Calculated properties

PBEsol + non-self-consistent spin-orbit coupling on rescaled r²SCAN geometries predicts that a free-standing 1.12 nm thick (10-10) film of MoP (molybdenum phosphide) [P-6m2] (8 atomic planes, different top and bottom terminations (top: P), ordered array of 9.7 O adatoms per nm² on the upper surface) has an electronic density of states D(EF) per atom of the conducting material of 0.464 states/(eV atom).